Calculated properties

slab of platinum on iridium on ruthenium (0001) strained by −1.5% and held at 100 Pa and 75 °C / VASP (RPBE) / lowest second-layer exchange energy 0.56 eV / activation energy of the reaction between O and H atoms 0.98 eV / E_a(OH + H) 0.48 eV / log10 of the time to clean the surface in seconds 2.42